Calculated properties

| Compound | Symmetry | System | Functional | Result | experiment |
|---|---|---|---|---|---|
| In$_{2}$GaP$_{3}$ | Imm2 | - | PBEsol | lattice constant a 4.044 Å; lattice constant b 12.15 Å; lattice constant c 5.741 Å; density 4.619 g/cm³; mean distance to the nearest neighbour 2.420 Å | - |
| Cd$_{2}$Si$_{2}$P$_{3}$I$_{3}$ | Cm | P = 4 GPa | rev-vdW-DF2 | lattice constant a 19.73 Å; lattice constant b 3.667 Å; lattice constant c 6.305 Å; density 5.622 g/cm³; mean distance to the nearest neighbour 2.591 Å; shortest distance from Si to its first shell of neighbours 2.351 Å | - |
| WNb2C3 | P-3m1 | at 5 GPa | PBE | lattice constant a 3.129 Å; lattice constant c 7.657 Å; density 10.37 g/cm³; mean distance to the nearest neighbour 2.202 Å; shortest distance from Nb to its first shell of neighbours 2.219 Å; longest distance from Nb to its first shell of neighbours 2.233 Å | - |
| B2 iron rhodium | - | - | PBE | lattice constant a 3.009 Å; density 9.675 g/cm³; mean distance to the nearest neighbour 2.606 Å | a = 2.998 Å (cP2) |
| In$_{3}$AlP$_{4}$ | R3m | (0001) in-plane biaxial strain of +1% | PBEsol | lattice constant a 4.124 Å; lattice constant c 39.81 Å; density 4.208 g/cm³; mean distance to the nearest neighbour 2.483 Å; shortest distance from P to its first shell of neighbours 2.359 Å; longest distance from P to its first shell of neighbours 2.559 Å | - |
| cubic zirconium(III) nitride | - | P = 8 GPa | PBEsol | lattice constant a 4.502 Å; density 7.660 g/cm³; mean distance to the nearest neighbour 2.251 Å; shortest distance from Zr to its first shell of neighbours 2.251 Å; longest distance from Zr to its first shell of neighbours 2.251 Å; change in volume -2.752 % | ZrN (NaCl type, Fm-3m) at ambient pressure: a = 4.567 Å; ZrN (fcc, Fm-3m) at ambient pressure: density = 7.32 g/cm³ |
| CrTiCN | Cm | (001) in-plane biaxial strain of +2% | PBEsol | lattice constant a 5.163 Å; lattice constant b 3.050 Å; lattice constant c 5.005 Å; density 5.666 g/cm³; mean distance to the nearest neighbour 2.074 Å; shortest distance from Cr to its first shell of neighbours 2.047 Å | - |
| In$_{4}$PAs$_{2}$Sb | Cm | (001) in-plane biaxial strain of -2.25% | PBEsol | lattice constant a 14.06 Å; lattice constant b 4.234 Å; lattice constant c 7.643 Å; density 5.628 g/cm³; mean distance to the nearest neighbour 2.590 Å; shortest distance from Sb to its first shell of neighbours 2.735 Å | - |
| MgGeO$_{2}$ | P4mm | P = 3 GPa | rev-vdW-DF2 | lattice constant a 3.793 Å; lattice constant c 10.90 Å; density 4.095 g/cm³; mean distance to the nearest neighbour 2.019 Å; shortest distance from O to its first shell of neighbours 1.927 Å; longest distance from O to its first shell of neighbours 2.149 Å | - |
| GaAl$_{3}$O$_{6}$ | Cm | - | PBE | lattice constant a 12.06 Å; lattice constant b 2.969 Å; lattice constant c 5.735 Å; density 4.113 g/cm³; mean distance to the nearest neighbour 1.834 Å; β of the conventional cell 104.1 ° | - |
| SnGe | P2/c | - | PBE | lattice constant a 3.083 Å; lattice constant b 7.958 Å; lattice constant c 4.172 Å; density 6.648 g/cm³; mean distance to the nearest neighbour 2.781 Å; β of the conventional cell 111.0 ° | - |
| Fe$_{4}$CdB$_{4}$Pb | Cmmm | - | PBE | lattice constant a 2.961 Å; lattice constant b 13.12 Å; lattice constant c 5.758 Å; density 8.702 g/cm³; mean distance to the nearest neighbour 2.108 Å | - |
| CdZrNi$_{2}$In | Cmmm | - | PBEsol | lattice constant a 9.520 Å; lattice constant b 9.849 Å; lattice constant c 3.543 Å; density 8.716 g/cm³; mean distance to the nearest neighbour 2.572 Å; shortest distance from Cd to its first shell of neighbours 2.699 Å | - |
| InGa$_{3}$Te$_{4}$ | P3m1 | +0.5% uniaxial deformation along [1-100] | PBE+D3(BJ) | lattice constant a 4.153 Å; lattice constant c 33.45 Å; density 5.565 g/cm³; mean distance to the nearest neighbour 2.629 Å; shortest distance from Ga to its first shell of neighbours 2.444 Å; longest distance from Ga to its first shell of neighbours 2.708 Å | - |
| AgSn$_{2}$ | P6/mmm | P = 6 GPa | PBE | lattice constant a 5.139 Å; lattice constant c 2.978 Å; density 8.415 g/cm³; mean distance to the nearest neighbour 2.971 Å; shortest distance from Sn to its first shell of neighbours 2.967 Å; longest distance from Sn to its first shell of neighbours 3.320 Å | - |
| SrCuOS | Pm | - | LDA | lattice constant a 6.377 Å; lattice constant b 3.370 Å; lattice constant c 6.407 Å; density 4.952 g/cm³; mean distance to the nearest neighbour 2.104 Å; β of the conventional cell 104.0 ° | - |